Calculated properties

| Formula | System | Functional | Remark | Mean energy of the minority-spin W d level in the conduction band (above the valence band edge) [eV] | Bottom of the minority-spin W d level in the conduction band (above the valence band edge) [eV] | Top of the minority-spin W d level in the conduction band (above the valence band edge) [eV] | Filling fraction of the minority-spin W d level resonant with the conduction band [%] | Share on W of the minority-spin W d level in the conduction band [%] |
|---|---|---|---|---|---|---|---|---|
| SnO₂ (space group P42/mnm) with 2.08% of the Sn atoms replaced by W (5.7×10²⁰ cm⁻³) | regularly spaced neutral dopants, constrained to the pristine r2SCAN cell, no SO coupling | r²SCAN | not checked against measurements | 3.51 | 3.21 | 3.83 | 0.0 | 60 |
| In2O3 (Ia-3) with W on 3.12% of the In sites (9.5×10²⁰ cm⁻³) | periodic array of neutral dopants, site beside 6 O, at the undoped r2SCAN lattice, site symmetry 2, no spin-orbit coupling | HSE06 on r²SCAN geometries | not checked against measurements; another form is close in energy, and other methods may prefer it | 5.96 | 5.85 | 6.09 | 0.0 | 51 |